Computed values

Formula & Space group & System & Theory & Remark & Result \\
\hline
monoclinic Sn$_2$Cu$_5$Te$_7$ & No. 5 & - & RPBE & - & O adsorption energy (RPBE) 1.628 eV; DFT-RPBE OOH adsorption energy 3.65 eV; O adsorption energy minus OOH adsorption energy (RPBE) -2.02 eV \\
Cu2ZrSn & Fm-3m & (110) surface & RPBE & - & O adsorption energy (RPBE) -1.49 eV; DFT-RPBE CO adsorption energy -1.56 eV; O adsorption energy minus CO adsorption energy (RPBE) 0.07 eV \\
orthorhombic NbTiB$_2$ & No. 38 & (001) slab & RPBE & - & O adsorption energy (RPBE) -1.736 eV \\
rhombohedral CeLaN$_2$ & No. 166 & (10$\bar{1}$4) slab & RPBE & - & O adsorption energy (RPBE) -0.877 eV \\
1T-platinum diselenide & No. 164 & (0001) slab & RPBE & - & O adsorption energy (RPBE) 2.45 eV; DFT-RPBE OH adsorption energy 1.99 eV; O adsorption energy minus OH adsorption energy (RPBE) 0.46 eV \\
monoclinic NbFeTe$_3$ & No. 11 & (100) slab & RPBE & - & O adsorption energy (RPBE) 1.512 eV \\
YMoC2 & Pnma & (101) surface & RPBE & - & O adsorption energy (RPBE) -1.93 eV \\
TiS & P-6m2 & (10-11) surface & RPBE & - & O adsorption energy (RPBE) -2.41 eV \\
tetragonal Ni₂GdGe₂ & I4/mmm, No. 139 & (103) face & RPBE & - & O adsorption energy (RPBE) -0.846 eV \\
triclinic Sn$_{16}$Cu$_{19}$ & No. 1 & - & RPBE & +0.55 eV and +0.96 eV on other faces & O adsorption energy (RPBE) 0.64 eV \\
BaPtGe3 & I4mm & (100) surface & RPBE & - & O adsorption energy (RPBE) -0.68 eV; DFT-RPBE CO adsorption energy -0.80 eV; O adsorption energy minus CO adsorption energy (RPBE) 0.13 eV \\
GdCo4B4 & P42/nmc & (001) surface & RPBE & - & O adsorption energy (RPBE) -0.907 eV \\